First-principles data

Crystal & Symmetry & Method & Result \\
\hline
Ba5Bi2O2 & P4/mmm & HSE06+SOC & undoped Seebeck coefficient (a, 300 K) 262 μV/K; undoped Seebeck coefficient (a, 600 K) 178 μV/K; undoped Seebeck coefficient (a, 900 K) 143 μV/K; undoped Seebeck coefficient (c, 300 K) -341 μV/K; undoped Seebeck coefficient (c, 600 K) -214 μV/K; undoped Seebeck coefficient (c, 900 K) -150 μV/K \\
AgCuGa$_{2}$Se$_{4}$ & No. 82 & HSE06+SOC & undoped Seebeck coefficient (900 K) -522 μV/K \\
YBi$_{2}$O$_{4}$F & No. 123 & r2SCAN+SOC & undoped Seebeck coefficient (a, 900 K) -714 μV/K; undoped Seebeck coefficient (c, 900 K) -55 μV/K \\
RhSi (rhodium monosilicide) & No. 14 & HSE06+SOC & undoped Seebeck coefficient (300 K) -4 μV/K; undoped Seebeck coefficient (600 K) -6 μV/K; undoped Seebeck coefficient (900 K) -11 μV/K \\